DFT results

SnGeTe2, sheet; LDA; m$_h$* (harmonic average over directions): 0.081 m_0
Sn$_3$S$_4$Se$_2$ (space group Cm, no. 8), (001) plane strained biaxially by -0.75%; r2SCAN+D3(BJ); m$_h$* (harmonic average over directions): 0.668 m_0; strain-induced change in total energy: 1.352 meV atom⁻¹; average in-plane normal stress (+ tensile, − compressive): -1.189 GPa
Mg2GeZnO4 (space group R3m); PBE; m$_h$* (harmonic average over directions): 2.417 m_0
Sc3Ga2N5 (space group R-3m); PBE; m$_h$* (harmonic average over directions): 0.496 m_0
Al$_4$Se$_3$S (space group Pm, no. 6); PBE+D3(BJ); m$_h$* (harmonic average over directions): 0.463 m_0; Voigt–Reuss–Hill shear modulus: 18.88 GPa; E$_{Hill}$: 47.10 GPa; Voigt-Reuss-Hill Poisson ratio ν$_{VRH}$: 0.248
Li$_5$Cl$_4$Br (space group I4/mmm, no. 139), at a pressure of 12 GPa; PBEsol; m$_h$* (harmonic average over directions): 0.747 m_0
Sc2YLuO6 (space group Pm); PBE; m$_h$* (harmonic average over directions): 0.928 m_0
Sr2AlTaO6 (space group P4/mmm), +1.5% biaxial strain in the (001) plane; SCAN; m$_h$* (harmonic average over directions): 1.284 m_0
YSc3Ga3N7 (space group R3m), on the lattice of YSc3In3N7; BLYP; m$_h$* (harmonic average over directions): 0.633 m_0
YSc$_3$GaN$_5$ (space group Cm, no. 8), cell parameters taken from YSc$_3$InN$_5$; PBEsol; m$_h$* (harmonic average over directions): 0.488 m_0
CdBr$_2$ (cadmium bromide), 2D sheet; r2SCAN (remark: doubtful); m$_h$* (harmonic average over directions): 0.987 m_0
Mg2ZnO3 (space group P-3m1), -1.6% uniaxial strain along [0001]; PBEsol; m$_h$* (harmonic average over directions): 1.073 m_0; strain-induced change in total energy: 2.218 meV atom⁻¹; uniaxial stress σ (positive in tension): -4.655 GPa
CuAlSe$_2$ (copper aluminum diselenide) (space group R$\bar{3}$m, no. 166); r2SCAN (remark: doubtful); m$_h$* (harmonic average over directions): 0.582 m_0
vacancy-ordered double perovskite cesium tin(IV) chloride (space group Fm$\bar{3}$m, no. 225), +2.4% axial strain along [001] at fixed cross-section; LDA (remark: doubtful); m$_h$* (harmonic average over directions): 1.346 m_0
InAl$_4$N$_5$ (space group R$\bar{3}$m, no. 166), (0001) plane strained biaxially by -0.75%; PBEsol; m$_h$* (harmonic average over directions): 0.647 m_0; strain-induced change in total energy: 2.139 meV atom⁻¹; average in-plane normal stress (+ tensile, − compressive): -4.831 GPa
A-type yttria (space group P$\bar{3}$m1, no. 164); PBEsol; m$_h$* (harmonic average over directions): 0.869 m_0
LuZn$_3$PAs$_2$ (space group P$\bar{6}$m2, no. 187), +1% axial strain along [0001] at fixed cross-section; LDA; m$_h$* (harmonic average over directions): 0.132 m_0; strain-induced change in total energy: 1.200 meV atom⁻¹; uniaxial stress σ (positive in tension): 1.714 GPa
MgZnSi2O6 (space group Cm), -1% uniaxial strain along [010]; optB88-vdW (remark: doubtful); m$_h$* (harmonic average over directions): 2.041 m_0
calcite-type zinc carbonate, cell parameters taken from NiCO$_3$; PBEsol; m$_h$* (harmonic average over directions): 1.607 m_0
Bi$_3$InS$_3$Se$_3$ (space group R3m, no. 160); r2SCAN+D4; m$_h$* (harmonic average over directions): 0.499 m_0
Al$_6$P$_5$As (space group P3m1, no. 156), at a pressure of 3 GPa; PBEsol; m$_h$* (harmonic average over directions): 0.389 m_0
Sc$_3$AlO$_6$ (space group R3, no. 146), cell parameters taken from AlIn$_3$O$_6$; PBE (remark: doubtful); m$_h$* (harmonic average over directions): 1.264 m_0
Pb$_2$SnHf$_3$O$_9$ (space group P$\bar{3}$m1, no. 164); PBEsol; m$_h$* (harmonic average over directions): 0.468 m_0
AgHgAsS$_3$ (space group Cc, no. 9); r2SCAN; m$_h$* (harmonic average over directions): 1.002 m_0